Within r2SCAN meta-GGA, an antimony-for-niobium substitution (next to 3 C) in Al2CNNb4 (P-3m1, no. 164) (25% Sb) is found to have a lattice constant a of 3.119 Å, a lattice constant c of 14.90 Å, a mean distance from the doped site to its 3 nearest neighbours of 2.792 Å and a change in volume per atom of 10.29 %.
Ga7Pt2Sc (Fmmm, no. 69) was studied in r2SCAN meta-GGA, where its lattice constant a equals 5.929 Å, its lattice constant b equals 5.939 Å and its lattice constant c equals 19.61 Å.
Within r2SCAN meta-GGA, an aluminum-for-gallium substitution in Co2GaZr5 (I4/mcm, no. 140) (1 in 4) is found to have a lattice constant a of 7.199 Å, a lattice constant c of 11.65 Å, a mean distance from the doped site to its 10 nearest neighbours of 2.994 Å and a change in volume per atom of 0.370 %.
A tin-for-iridium substitution in CuIrS2 (P2_1/m, no. 11) (1 in 8) was studied in r2SCAN meta-GGA, where its lattice constant a equals 6.248 Å, its lattice constant b equals 3.596 Å, its lattice constant c equals 6.988 Å, its mean distance from the doped site to its 6 nearest neighbours equals 2.587 Å and its change in volume per atom equals 2.059 %.